monoclinic Y₃PdTe₂ [C2/m] | r2SCAN+rVV10 | real part of the dielectric constant at a wavelength of 633 nm: 4.9 | dielectric loss factor ε″ at 633 nm wavelength: 5.3
orthorhombic Ca₂NiPt₂ [Immm] | r2SCAN | real part of the dielectric constant at a wavelength of 633 nm: -1.6 | dielectric loss factor ε″ at 633 nm wavelength: 14
orthorhombic Sr₂PtSn₃ [Fmmm] | r2SCAN | real part of the dielectric constant at a wavelength of 633 nm: 1.4 | dielectric loss factor ε″ at 633 nm wavelength: 20
orthorhombic Ag₆Zn₅Al [Cmmm] | r2SCAN | real part of the dielectric constant at a wavelength of 633 nm: -5.7 | dielectric loss factor ε″ at 633 nm wavelength: 10
rhombohedral LaNi₃ [R3̄m] | r2SCAN | real part of the dielectric constant at a wavelength of 633 nm: -1.4 | dielectric loss factor ε″ at 633 nm wavelength: 18
monoclinic Sr₂PtAu₂ [C2/m] | r2SCAN | real part of the dielectric constant at a wavelength of 633 nm: 3.6 | dielectric loss factor ε″ at 633 nm wavelength: 11
orthorhombic Mg₂Ag₃Al [Cmmm] | r2SCAN | real part of the dielectric constant at a wavelength of 633 nm: -6.4 | dielectric loss factor ε″ at 633 nm wavelength: 26
rhombohedral Ca₄PtAgAu₂ [R3̄m] | r2SCAN | real part of the dielectric constant at a wavelength of 633 nm: -4.5 | dielectric loss factor ε″ at 633 nm wavelength: 15
tetragonal NiCuAs [P4/nmm] | r2SCAN | real part of the dielectric constant at a wavelength of 633 nm: -4.0 | dielectric loss factor ε″ at 633 nm wavelength: 14
rhombohedral Sc₃MgCu₄ [R3̄m] | r2SCAN | real part of the dielectric constant at a wavelength of 633 nm: -4.5 | dielectric loss factor ε″ at 633 nm wavelength: 6.9
tetragonal SrCu₂As₂ [P4/nmm] | r2SCAN | real part of the dielectric constant at a wavelength of 633 nm: 3.1 | dielectric loss factor ε″ at 633 nm wavelength: 3.8
orthorhombic Y₂Al₃Ge [Pmm2] | r2SCAN | real part of the dielectric constant at a wavelength of 633 nm: -3.3 | dielectric loss factor ε″ at 633 nm wavelength: 24